First-principles data

crystal	space group	system	functional	result
CSe2	P42/mnm	+2.25% shear strain between [110] and [001]	r2SCAN+D3(BJ)	total energy per atom referenced to zero strain 0.182 meV per atom; shear stress τ 0.079 GPa
AlLu2O6Sc	C2/m, no. 12	under uniaxial strain of -3% in the [010] direction	MACE-MPA-0 (machine-learned potential)	total energy per atom referenced to zero strain 7.857 meV per atom; uniaxial stress σ (positive in tension) -7.484 GPa
elemental silicon-III	-	under uniaxial strain of -3% in the [110] direction	LDA	total energy per atom referenced to zero strain 8.308 meV per atom; uniaxial stress σ (positive in tension) -4.776 GPa
HfSe3	P21/m	+1.5% uniaxial strain along [010]	rev-vdW-DF2	total energy per atom referenced to zero strain 1.796 meV per atom; uniaxial stress σ (positive in tension) 1.759 GPa
SSeZn2	Cm, no. 8	under uniaxial strain of -0.5% in the [100] direction	MACE-MPA-0 (machine-learned potential)	total energy per atom referenced to zero strain 0.143 meV per atom; uniaxial stress σ (positive in tension) -0.418 GPa
Al3Fe5	Im-3m, no. 229	(001) biaxial strain, ε = +2%	PET-OMat-S (machine-learned potential)	total energy per atom referenced to zero strain 4.441 meV per atom; average in-plane stress (tensile positive) 2.719 GPa
thiogallate-type cadmium aluminum selenide	-	(001) biaxial strain, ε = +0.8%	SevenNet-0+D3(BJ) (machine-learned potential)	total energy per atom referenced to zero strain 0.417 meV per atom; average in-plane stress (tensile positive) 0.328 GPa
Mn3CuAl4	Pmmm	+1.2% biaxial strain in the (001) plane	SevenNet-l3i5 (machine-learned potential)	total energy per atom referenced to zero strain 2.797 meV per atom; average in-plane stress (tensile positive) 2.851 GPa
Cd3Hg2S5	Imm2	+0.75% biaxial strain in the (001) plane	PBEsol	total energy per atom referenced to zero strain 0.334 meV per atom; average in-plane stress (tensile positive) 0.335 GPa
AgBC4N4	P-43m	-0.8% uniaxial strain along [001]	r²SCAN	total energy per atom referenced to zero strain 0.052 meV per atom; uniaxial stress σ (positive in tension) -0.018 GPa
CuNbO3	C2/m, no. 12	under uniaxial strain of +1.5% in the [001] direction	PBEsol	total energy per atom referenced to zero strain 0.360 meV per atom; uniaxial stress σ (positive in tension) 1.184 GPa
SrO2	I4/mmm	-1% uniaxial strain along [100]	PBEsol	total energy per atom referenced to zero strain 0.622 meV per atom; uniaxial stress σ (positive in tension) -1.464 GPa
Co4Ru5	I4/mmm, no. 139	under uniaxial strain of +2% in the [110] direction	PET-MAD-S 1.6 (machine-learned potential)	total energy per atom referenced to zero strain 4.324 meV per atom; uniaxial stress σ (positive in tension) 5.832 GPa
Ca6Si5SnSr6	P-6, no. 174	(0001) biaxial strain, ε = -0.75%	PBEsol	total energy per atom referenced to zero strain 0.887 meV per atom; average in-plane stress (tensile positive) -0.584 GPa
Al3In2N5	C2/m, no. 12	(001) biaxial strain, ε = +2%	PET-MAD-S 1.6+D3(BJ) (machine-learned potential)	total energy per atom referenced to zero strain 10.21 meV per atom; average in-plane stress (tensile positive) 7.862 GPa
As2BaO6	C2/c, no. 15	under uniaxial strain of +0.75% in the [001] direction	r²SCAN	total energy per atom referenced to zero strain 0.277 meV per atom; uniaxial stress σ (positive in tension) 1.001 GPa
Rb4SiO4	P-1	-3% uniaxial strain along [100]	MACE-MPA-0 (machine-learned potential)	total energy per atom referenced to zero strain 2.906 meV per atom; uniaxial stress σ (positive in tension) -1.492 GPa
CoMo2	I4/mcm, no. 140	under uniaxial strain of -0.75% in the [110] direction	EAM (force field)	total energy per atom referenced to zero strain 0.921 meV per atom; uniaxial stress σ (positive in tension) -2.743 GPa
Co2Fe6NiPt3	Amm2, no. 38	(100) biaxial strain, ε = +2.25%	EAM (force field)	total energy per atom referenced to zero strain 1.609 meV per atom; average in-plane stress (tensile positive) 0.346 GPa
Tl4SnSe8	R3m	-0.75% uniaxial strain along [0001]	r²SCAN	total energy per atom referenced to zero strain 0.268 meV per atom; uniaxial stress σ (positive in tension) -0.370 GPa
Hg3MgS4	R3m, no. 160	(11-20) biaxial strain, ε = +4.5%	GAM	total energy per atom referenced to zero strain 25.04 meV per atom; average in-plane stress (tensile positive) 3.315 GPa
Ta3Pd2	I4/mmm	-1.5% biaxial strain in the (100) plane	PET-OMAD-S (machine-learned potential)	total energy per atom referenced to zero strain 3.056 meV per atom; average in-plane stress (tensile positive) -1.983 GPa
Hf2NbO8Ti	Cm, no. 8	under uniaxial strain of +1.2% in the [001] direction	PBEsol	total energy per atom referenced to zero strain 1.183 meV per atom; uniaxial stress σ (positive in tension) 2.728 GPa
Cd2SSe3Sn	Cm, no. 8	under uniaxial strain of +1.2% in the [001] direction	PET-MAD-S 1.6 (machine-learned potential)	total energy per atom referenced to zero strain 0.516 meV per atom; uniaxial stress σ (positive in tension) 0.460 GPa